formula, symmetry, case, theory, remark, result
Sc5SiSeS3, Cm, -3.6% biaxial strain in the (010) plane, r2SCAN, doubtful, energy relative to the unstrained cell 40.72 meV/atom
CaGe₂O₅, P1̄, ε_biax = +1% in the (010) plane, r2SCAN, -, "energy relative to the unstrained cell 1.828 meV/atom; mean in-plane stress, positive in tension 2.876 GPa"
Hf₅Te₄, I4/m, "[001], [100] shear strain component = +4.5%", PET-OMAD-S (machine-learned potential), -, energy relative to the unstrained cell 8.277 meV/atom; shear stress 2.498 GPa
Cr6FeCoB4, Amm2, "+1.6% biaxial strain in the (001) plane, other dimensions held", PET-OMat-S (machine-learned potential), -, "energy relative to the unstrained cell 8.680 meV/atom; mean in-plane stress, positive in tension 9.056 GPa"